C on Si's site near the interface of SiO2 on 4H-SiC(1-100), 0.3 Å into the 4H-SiC from interface 2, at a site bonded to 3 C + 1 O | TASK (remark: one site in one model; shallow levels aren't counted; includes a wider rearrangement of the stack) | lowest-formation-energy charge state with the Fermi level at the valence band edge of 4H-SiC 2 e | stable defect charge in the n-type limit (EF = E_CBM) of 4H-SiC -1 e